| Formula | Space group | Case | Method | Result |
|---|---|---|---|---|
| ReSeTe | - | sheet | r²SCAN | electronic density of states near the Fermi level (within about 0.2 eV) 0.736 states/eV per atom |
| TaNbP2 | Imm2 | - | PET-OMAD-S (machine-learned potential) | formation enthalpy -1.06 eV atom⁻¹ |
| Ag$_2$BiNbO$_6$ | R-3 | - | PET-OMat-S (machine-learned potential) | lowest zone-center optical phonon frequency (negative if imaginary) 44.91 cm-1 |
| RuIrO4 | P21/c | -1.5% biaxial strain in the (001) plane | MACE-MPA-0 (machine-learned potential) | cell volume per atom 9.9 Å³ per atom |